formula & space group & case & method & remark & isotropic hyperfine coupling constant a_iso of ⁴³Ca [MHz] & anisotropic ⁴³Ca hyperfine constant b (A∥ = a + 2b) [MHz] \\
\hline
diamond cubic elemental silicon & Fd3̄m, no. 227 & Caᵢ, charge 0, spin 1, about C3v symmetry, nucleus: Ca with 10 Si at 2.56 to 2.82 Å, part of the defect and with the most spin & r2SCAN on HSE06 geometries & probably depends on the cell's size; the isotropic part lacks core polarization & -0.46 & 0.17 \\